Compound	Case	Theory	Remark	Total magnetisation (charge state +1) [Bohr magnetons]	Total magnetisation (charge state 0) [Bohr magnetons]	Total magnetisation (charge state -1) [Bohr magnetons]	Total magnetisation (charge state -2) [Bohr magnetons]
m-hafnium(IV) oxide	niobium–fluorine defect pair (Nb_Hf–F_i)	hybrid DFT (HSE06)	Nb_Hf–F_i can rearrange into a lower defect	1	0	1	2